Computed values

| Crystal | Case | Functional | Remark | Result |
|---|---|---|---|---|
| pristine TiN(100) | reaction Ru(acac)2(CO)2 → Ru(acac)(CO)2* + acac* (Ru(acac)2(CO)2 = bis(acetylacetonato)dicarbonylruthenium), 1.78 nm² cell | rev-vdW-DF2//r2SCAN+rVV10 | r2SCAN+rVV10 missed its lab check on barriers; from a constrained structure, not a true saddle | transition-state energy (relative to the separated reactants) 0.43 eV |
| bare (111) face of copper | reaction [C3H4F3S]* + HfCl4 → Cl* + [C3H4F3S]HfCl3 at a full inhibitor layer of CF3C2H4SH (bound by CF3C2H4SH → C3H4SF3* + ½ H2; 6.1 per nm²), 1.48 nm² cell | rev-vdW-DF2//r2SCAN+rVV10 | not checked against measurements; a higher saddle may lie on the way; a surface atom is drawn up, over an unknown barrier; an inhibitor lifts off the surface, over an unknown barrier; from a constrained structure, not a true saddle; the products lie above the transition state | transition-state energy (relative to the separated reactants) 2.06 eV |
| bare (0001) face of ruthenium | reaction Mn(EtCp)2 → C14H17Mn* + H* (by C-H scission; Mn(EtCp)2 = bis(ethylcyclopentadienyl)manganese), 1.01 nm² cell | r2SCAN+rVV10 | this method missed its lab check on barriers; crowded by its periodic images; the gas's spin state is unsure | transition-state energy (relative to the separated reactants) -4.28 eV |
| bare (110) face of tungsten | reaction [C4H9S]* + HfCl4 → Cl* + [C4H9S]HfCl3* at a full inhibitor layer of butanethiol (bound by BuSH → C4H9S* + ½ H2; 6.1 per nm²), less one molecule per cell,, 1.48 nm² cell | rev-vdW-DF2//r2SCAN+rVV10 | not checked against measurements; the reference layer relaxed to a lower form; the top may be a constrained point on the way into the layer | transition-state energy (relative to the separated reactants) 0.39 eV |
| dried amorphous SiO2, with strained, exposed Si and 1.4 free OH per nm² | reaction Ru(EtCp)2 → RuC14H17* + H* (Ru(EtCp)2 = bis(ethylcyclopentadienyl)ruthenium) at a full inhibitor layer of butanethiol (bound by BuSH → C4H9S* + H*; 0.7 per nm²), 1.45 nm² cell | ωB97M-V//r2SCAN+rVV10 | not checked against measurements; from a constrained structure, not a true saddle; one patch of a glass that a learned potential made; the slab has a lower form | transition-state energy (relative to the separated reactants) 1.23 eV; activation barrier (from the adsorbed state) 2.30 eV |
| amorphous HfO2 with 6.7 OH per nm² | reaction O-H* + Hf(NMe2)4 → O-Hf(NMe2)3* + HNMe2 (Hf(NMe2)4 = tetrakis(dimethylamido)hafnium) at a full inhibitor layer of 1,2-ethanedithiol (bound by ethanedithiol + OH* → C2H5S2* + H2O; 3.3 per nm²), 1.19 nm² cell | rev-vdW-DF2//r2SCAN+rVV10 | not checked against measurements; from a constrained structure, not a true saddle; one patch of a glass that a learned potential made | transition-state energy (relative to the separated reactants) 1.01 eV; activation barrier (from the adsorbed state) 1.69 eV; shift of the transition-state energy by the inhibitor (inhibited less uninhibited surface, each at its best site) 2.67 eV |